First-principles data

Task: estimate the ωB97X-D3(BJ) result for gaseous TaHCl4⁻ (doublet, anion of: tetrachlorohydridotantalum).
Answer: largest Cl-Ta-H angle 112 degrees